Calculated properties

Within RPBE//rev-vdW-DF2, the reaction Al(CH3)3(g) + RuO4(g) + 9/2 H2(g) → RuAl(s) + C2H6(g) + CH4(g) + 4 H2O(g) (remark: this method missed its lab check, putting depositions too far uphill) is found to have an electronic reaction energy of -8.53 eV, a reaction free energy with each gas at 1 bar (200 °C) of -7.36 eV, a reaction free energy with each gas at 1 bar (300 °C) of -7.30 eV and a reaction free energy with each gas at 1 bar (400 °C) of -7.22 eV.
splitting of Ti(NH2)Br2* into TiBr2* + NH2* on the mixed nitrogen/titanium-terminated TiN(100) surface was studied in rev-vdW-DF2, where its Ti-N distance in the transition state (breaking bond) equals 3.00 Å, its magnitude of the transition state's imaginary frequency (rigid slab) equals 120 cm-1, its net Bader charge on the adsorbate in the transition state equals -0.56 e and its zero-point correction to the forward barrier equals -0.01 eV.
Within ωB97M-V//ωB97X-D3(BJ), YCl3(CO)⁻(g) → YCl2(CO)⁻(g) + Cl(g) (remark: not checked against measurements) is found to have a dissociation energy at 0 K of 5.74 eV.
gaseous SiEt(OMe)2 (name: ethyldimethoxosilicon) was studied in ωB97M-V//ωB97X-D3(BJ), where its Si 3p share of the orbital emptied by vertical ionization equals 43 %, its O 2p share of the orbital emptied by vertical ionization equals 18 %, its Si 3s share of the orbital emptied by vertical ionization equals 18 %, its C 2p share of the orbital emptied by vertical ionization equals 11 %, its share of the orbital emptied by vertical ionization that lies outside the free atoms' occupied shells equals 5 % and its root-mean-square radius of the orbital emptied by vertical ionization equals 1.8 Å.
Within ωB97M-V//r²SCAN+rVV10, Ru(EtCp)2 adsorbed on bare amorphous InGaZnO4 (coverage 0.86 per nm², intact) (remark: not checked against measurements; one small patch, and a learned potential made the glass; a bond of the surface opens) is found to have an adsorption energy (negative if bound) of -1.75 eV.
Within PBEsol ΔSCF on r²SCAN+rVV10 geometries, an F atom (in ClF2; bonded to Cl; F-Cl 1.77 Å) of reacted ClF3 (split into ClF2HO (with OH from the slab, with no bond to the surface) and F (on Si)) on α-cristobalite SiO2(101) surface with 4.9 single silanol groups per nm² (coverage 0.61 per nm²) (remark: not checked against measurements; other products may be lower) is found to have a core-level F 1s binding-energy shift (relative to F bonded to Cl in gaseous ClF3, the mean over its unlike such atoms) of -3.31 eV.
Within r²SCAN with semicore states, an In atom (bonded to 6 O at 2.15 to 2.39 Å) in a-In-Zn-O (cation ratio In:Zn = 1:1) (defect-free, quenched sample 1) (remark: such values missed their lab check, which had only other elements; a learned potential made the glass) is found to have a quadrupole coupling C_Q of ¹¹⁵In of 161 MHz.
the gas-phase dissociation SiCl4(PMe3)⁺ (in loosely held pieces) → SiCl4 + PMe3⁺ was studied in ωB97M-V//ωB97X-D3(BJ) (remark: not checked against measurements), where its dissociation energy at 0 K equals 0.34 eV.
Within LAK on r²SCAN geometries, an O atom (bonded to 3 In at 2.06 to 2.09 Å) (the lower in coupling of 2 such) in amorphous 4:1:1 indium-gallium-zinc oxide (defect-free, quenched sample 1) (remark: such values missed their lab check; a learned potential made the glass) is found to have a quadrupole coupling C_Q of ¹⁷O of 3.03 MHz.
Within ωB97M-V//ωB97X-D3(BJ), gaseous IrCp2 (name: bis(cyclopentadienyl)iridium) is found to have a ground-state spin multiplicity of 2.
Within B3LYP-D4/C-PCM, the intermediate in the aqueous cleavage of the Si-O bond of Si(OH)2F-OSi(OH)3 (a cluster model of SiO2) by water (helped by ethylenediamine) (3 further explicit waters, etchant at 1 mol/L, associative path; at this point: adduct) is found to have a Si-O distance (bond to the leaving group) of 1.726 Å.
Se on O's site in ZrO2 [P42/nmc] (with the pure elements as reservoirs) was studied in rev-vdW-DF2 with HSE06 band edges (remark: not checked against measurements), where its formation energy with Fermi level in mid gap equals 7.10 eV and its most stable charge with Fermi level in mid gap equals 0.00 e.
Within transition-state theory with Eckart tunneling on ωB97M-V//ωB97X-D3(BJ), the gas-phase ligand exchange Rh(acac)(cod) + SiH2Cl2 → Rh(cod)Cl + SiH2ClOC(CH3)(CHC(CH3)(O)) (acac: acetylacetonate, cod: 1,5-cyclooctadiene) (remark: not checked against measurements) is found to have a log10 of the rate constant in cm³ molecule⁻¹ s⁻¹ (100 °C, high-pressure limit) of -22.8, a log10 of the rate constant in cm³ molecule⁻¹ s⁻¹ (200 °C, high-pressure limit) of -21.3, a log10 of the rate constant in cm³ molecule⁻¹ s⁻¹ (300 °C, high-pressure limit) of -20.3 and a log10 of the rate constant in cm³ molecule⁻¹ s⁻¹ (400 °C, high-pressure limit) of -19.5.
Within DFT (r2SCAN), wurtzite GaN with Sc on 33.3% of the cation sites, with the dopants filling whole columns along c (stress-free, Ga32Sc16N48 cell) (remark: not checked against measurements) is found to have a longitudinal sound speed along c at open circuit of 7.32 km/s.
an O vacancy with added H near the interface of orthorhombic Hf0.5Zr0.5O2(100) on amorphous SiO2 (0.7 Å into the orthorhombic Hf0.5Zr0.5O2 from interface 1) was studied in DFT (r2SCAN) (remark: one site in one model; the passivant doesn't stay bonded at the defect; includes a wider rearrangement of the stack; its depth differs with its charge; not checked against measurements), where its binding energy (positive if bound) relative to a free H atom (Fermi level at the VBM of orthorhombic Hf0.5Zr0.5O2) equals 5.43 eV and its binding energy (positive if bound) relative to a free H atom (Fermi level at mid-gap of orthorhombic Hf0.5Zr0.5O2) equals 3.20 eV.
Within RPBE, interstitial N at the coincidence interface of tetragonal MoSi2(110) with N-terminated wurtzite AlN(000-1) (one solute atom per 0.71 nm², matched at 4:9 surface cells, rotated by 0.1°, AlN strained by -2.8% and -3.1%) (remark: the same calculation in r2SCAN missed its lab check; an idealized interface, with no sites tried inside the AlN; the conductor would break within itself first; the fracture surfaces are metastable) is found to have a Rice-Wang change in the work of separation per solute atom (negative if embrittling) (solute on the MoSi2 fracture surface) of -0.07 eV.
Within ωB97M-V//ωB97X-D3(BJ), gaseous MoCpCl(CO)2 is found to have an energy of the triplet relative to the singlet of 5.5 kJ/mol.
thermal ALD of Mo on Mo(110) from MoCp(CO)2(NO), then chd (doses: 10 Pa for 2 s then 100 Pa for 10 s, with 5 s purges, chd: 1,3-cyclohexadiene) was studied in a mean-field microkinetic model on RPBE//rev-vdW-DF2 (worse than guessing on published processes) (remark: this model missed its lab check; the model has no sink for the precursor's carbon, so any that stays limits growth; no growth of Mo, with solid C favoured; that may be false, as this functional puts deposition too far uphill; not yet steady), where its net Mo growth per cycle (400 °C) equals 0.00 atoms/nm².
Within B2GP-PLYP-D3(BJ)//ωB97X-D3(BJ), the gas-phase dissociative electron attachment e⁻ + Si(OMe)3(OiPr) → Si(OMe)2(OiPr)⁻ + OCH3 (remark: not checked against measurements) is found to have a thermochemical threshold energy at 0 K of 3.98 eV.
dissociative electron ionisation of an isolated AlH(AsH3) molecule into Al(AsH3)⁺, atomic hydrogen and 2 outgoing electrons was studied in PBE0-D3(BJ)//ωB97X-D3(BJ) (remark: not checked against measurements; the neutral has a lower form), where its thermochemical threshold energy at 0 K equals 8.37 eV.
A boron dopant on an aluminum site adjacent to hydrogen at an interstitial site in wurtzite aluminum nitride [P63mc, no. 186] (charge +1, atom: N with 1 B at 1.53 Å and 3 Al at 1.95 to 1.99 Å, 1.5 Å from the defect) was studied in PBEsol ΔSCF on r²SCAN geometries (remark: such values missed their lab check), where its core-level N 1s binding-energy shift (relative to the perfect crystal) equals 1.33 eV.
The etch step (*Si)2SiBr2 + HBr(g) → (*Si)SiBr3 + *SiH (HBr breaking the Si-Si back bond; once the site has reacted with 1 HBr) on Si(100)(2×1) with two H atoms per dimer (one on each Si) (1.18 nm² cell) was studied in r²SCAN+rVV10, where its change in the cell's outward dipole (at the transition state, from the surface before the step) equals -0.25 e Å, its Hirshfeld charge of the reacting Br atom (at the transition state) equals -0.23 e, its Hirshfeld charge of the reacting H atom (at the transition state) equals -0.06 e and its change in the cell's outward dipole (with the products adsorbed, from the surface before the step) equals -0.08 e Å.
Glide on (110) with slip vector 1/2[1-10] in calcium fluoride [Fm-3m, no. 225] (between atomic planes 1.92 Å apart) was studied in HSE06 on r²SCAN geometries (remark: not checked against measurements), where its unstable stacking fault energy (relaxed only along the normal) equals 1320 mJ/m².
gas-phase H2 activation by Co(CO)3 through oxidative addition to yield CoH2(CO)3 was studied in r²SCAN-D4//ωB97X-D3(BJ) (remark: the same calculation in ωB97M-V missed its lab check on transition metals' reaction enthalpies; a species has a lower, rearranged form; the path may end in a higher isomer of the product), where its reaction enthalpy at 298 K equals 4.3 kJ/mol.
The intrinsic stacking fault (ISF) on (111) in cadmium selenide [F-43m, no. 216] (repeated every 50 Å) was studied in TASK on r²SCAN geometries (remark: not checked against measurements; a shift away from the gap comes only from the repetition), where its calculated band gap narrowing equals -0.004 eV, its valence band edge relative to the perfect crystal's equals 0.006 eV and its conduction band edge relative to the perfect crystal's equals 0.010 eV.
Within PBEsol + Landauer transport, the [001] symmetric tilt Σ13(320) boundary of fcc Al (remark: the same calculation in r2SCAN missed its lab check) is found to have a specific resistance of 0.360 fΩ m², a mean electron reflection probability of 34.6 % and a Landauer conductance per area of 0.9609 ×10¹⁵ S/m².
Within binary-encounter-Bethe (BEB) theory on Hartree-Fock orbitals with an ωB97M-V threshold, gaseous Rh(SiH3)(CO)3 (name: tricarbonyl(silyl)rhodium) (remark: not checked against measurements; Hartree-Fock's electronic state may differ from DFT's) is found to have an electron-impact ionization rate coefficient (Maxwellian electrons, kT = 2 eV) of 4.8e-16 m³/s, an electron-impact ionization rate coefficient (Maxwellian electrons, kT = 3 eV) of 3.4e-15 m³/s, an electron-impact ionization rate coefficient (Maxwellian electrons, kT = 5 eV) of 2.1e-14 m³/s and an electron-impact ionization rate coefficient (Maxwellian electrons, kT = 10 eV) of 1.1e-13 m³/s.
Si-terminated TaSi2(10-12) with an adlayer of Ta atoms (1.53 nm² cell) was studied in RPBE//rev-vdW-DF2 (remark: not checked against measurements; the surface itself rearranges; lies above a mixture of thinner and denser layers in rev-vdW-DF2), where its mean formation energy per adsorbate (3.9 per nm², against Ta(s)) equals 0.45 eV.
dissociative electron ionisation of an isolated SiFCl3 molecule into SiCl3⁺, atomic fluorine and 2 outgoing electrons was studied in PBE0-D3(BJ)//ωB97X-D3(BJ) (remark: not checked against measurements), where its thermochemical threshold energy at 0 K equals 14.28 eV.
Within rev-vdW-DF2, HCO* -> CO* + H* on RhSi(011) with the MnP structure, Si-terminated, in the b < a < c setting (remark: not checked against measurements) is found to have a reaction energy (each species adsorbed separately) of -0.22 eV.
SiMe2(NMe2)2 adsorbed on bare monoclinic WO3(001) (coverage 0.92 per nm², intact) was studied in r²SCAN+rVV10 (remark: the gap nearly closes, so it's sensitive to the cell and method), where its net Bader charge on the adsorbate equals 0.45 e, its vacuum level shift on adsorption equals -1.54 eV and its magnitude of the adsorbate's Hirshfeld spin moment equals 0.41 μB.
A Ga atom (bonded to 4 O; 3.33 Å from the defect) (the lower in coupling of 2 such) at an O vacancy (charge +2; the missing O was bonded to 3 Ga; nearest metals Ga at 2.0 Å, Ga at 2.1 Å, Ga at 2.5 Å, In at 3.0 Å and Ga at 3.3 Å) in a-In-Ga-O (cation ratio In:Ga = 1:5) was studied in HSE06 on r²SCAN geometries (remark: such values missed their lab check; a learned potential made the glass; the sign means little, as η is near 1), where its quadrupole coupling C_Q of ⁷¹Ga equals -18.9 MHz.